1. an O vacancy with added N near the interface of amorphous SiO2 on amorphous InGaZnO4 (model 2), 1.3 Å into the amorphous InGaZnO4 from interface 2: HSE06 (remark: one site in one model; a lower structure may be missing; includes a wider rearrangement of the stack; not checked against measurements) binding energy (positive if bound) relative to a free N atom (charge +2 before and after) 2.61 eV, binding energy (positive if bound) relative to a free N atom (Fermi level at mid-gap of amorphous InGaZnO4) 2.88 eV, binding energy (positive if bound) relative to a free N atom (Fermi level at the CBM of amorphous InGaZnO4) 4.13 eV
2. an O vacancy with added N near the interface of amorphous Al2O3 on amorphous InGa3Zn2O8, 1.2 Å into the amorphous Al2O3 from interface 1: HSE06 (remark: one site in one model; includes a wider rearrangement of the stack; not checked against measurements) binding energy (positive if bound) relative to a free N atom (charge +1 before and after) 4.37 eV
3. an O vacancy with added N near the interface of amorphous Al2O3 on amorphous InGaZnO4, 1.4 Å into the amorphous Al2O3 from interface 2: r²SCAN (remark: one site in one model; not checked against measurements) binding energy (positive if bound) relative to a free N atom (charge +1 before and after) 4.32 eV, binding energy (positive if bound) relative to a free N atom (charge 0 before and after) 6.27 eV
4. an O vacancy with added N near the interface of amorphous HfO2 on amorphous InGa3Zn2O8, 0.1 Å into the amorphous HfO2 from interface 2: r²SCAN (remark: one site in one model; not checked against measurements) binding energy (positive if bound) relative to a free N atom (charge 0 before and after) 3.99 eV
5. missing O atom with N added, near the boundary of amorphous HfO2 on amorphous In3GaZn2O8, a-In3GaZn2O8 side of interface 1, d = 0.5 Å: HSE06 (remark: one site in one model; not checked against measurements) binding energy (positive if bound) relative to a free N atom (charge +1 before and after) 3.75 eV, binding energy (positive if bound) relative to a free N atom (charge 0 before and after) 3.62 eV
6. missing O atom with N added, near the boundary of amorphous HfO2 on amorphous InGaZn4O7, a-InGaZn4O7 side of interface 1, d = 1.8 Å: HSE06 (remark: one site in one model; a lower structure may be missing; includes a wider rearrangement of the stack; not checked against measurements) binding energy (positive if bound) relative to a free N atom (charge +2 before and after) 1.96 eV, binding energy (positive if bound) relative to a free N atom (Fermi level at the VBM of amorphous InGaZn4O7) 5.97 eV, binding energy (positive if bound) relative to a free N atom (Fermi level at mid-gap of amorphous InGaZn4O7) 3.50 eV
7. missing O atom with N added, near the boundary of amorphous Al2O3 on amorphous InGaZn4O7, a-InGaZn4O7 side of interface 1, d = 1.0 Å: HSE06 (remark: one site in one model; a lower structure may be missing; not checked against measurements) binding energy (positive if bound) relative to a free N atom (Fermi level at the CBM of amorphous InGaZn4O7) 5.85 eV
8. missing O atom with N added, near the boundary of amorphous Al2O3 on amorphous In3GaZn2O8, a-In3GaZn2O8 side of interface 2, d = 6.7 Å: HSE06 (remark: one site in one model; not checked against measurements) binding energy (positive if bound) relative to a free N atom (charge 0 before and after) 2.72 eV
9. an O vacancy with added N near the interface of amorphous HfO2 on amorphous In2O3, 1.0 Å into the amorphous HfO2 from interface 1: HSE06 (remark: one site in one model; not checked against measurements) binding energy (positive if bound) relative to a free N atom (charge +1 before and after) 3.60 eV, binding energy (positive if bound) relative to a free N atom (charge 0 before and after) 4.74 eV
10. complex of one oxygen vacancy and one added nitrogen atom near the boundary between an amorphous Al2O3 film and bixbyite-phase In2O3(001), located in bixbyite-type In2O3 at a distance of 4.7 Å from interface 1: r²SCAN (remark: one site in one model; not checked against measurements) binding energy (positive if bound) relative to a free N atom (charge +2 before and after) 0.99 eV, binding energy (positive if bound) relative to a free N atom (charge +1 before and after) 2.58 eV, binding energy (positive if bound) relative to a free N atom (charge 0 before and after) 3.97 eV, binding energy (positive if bound) relative to a free N atom (Fermi level at the VBM of bixbyite In2O3) 0.99 eV, binding energy (positive if bound) relative to a free N atom (Fermi level at mid-gap of bixbyite In2O3) 1.96 eV, binding energy (positive if bound) relative to a free N atom (Fermi level at the CBM of bixbyite In2O3) 4.04 eV